With r2SCAN+rVV10, we obtain for Si2H2Cl4 (P2_1/c) (+1.5% uniaxial strain along [001]) a unit cell dimension a of 6.977 Å, a lattice constant b of 6.420 Å, a unit cell dimension c of 8.429 Å, a crystallographic density D_x of 1.828 g/cm3, an average nearest-neighbor distance of 1.763 Å and a min. H–1NN distance of 1.475 Å.
Calculations on Mg2Ta2O7 (C2/m) (-1% uniaxial strain along [100]) with DFT-r2SCAN yield a unit cell dimension a of 6.487 Å, a lattice constant b of 8.809 Å, a unit cell dimension c of 5.306 Å, a crystallographic density D_x of 5.834 g/cm3, an average nearest-neighbor distance of 1.895 Å and a min. Mg–1NN distance of 2.007 Å.
Calculations on NaLiBa2Nb4O12 (I4/mmm) with DFT-r2SCAN yield a unit cell dimension a of 8.031 Å, a unit cell dimension c of 8.063 Å, a crystallographic density D_x of 5.544 g/cm3 and an average nearest-neighbor distance of 2.161 Å.
Calculations on Pb3Hg2Se2Te3 (R3m) with DFT-r2SCAN yield a unit cell dimension a of 4.436 Å, a unit cell dimension c of 53.53 Å, a crystallographic density D_x of 8.540 g/cm3 and an average nearest-neighbor distance of 3.018 Å.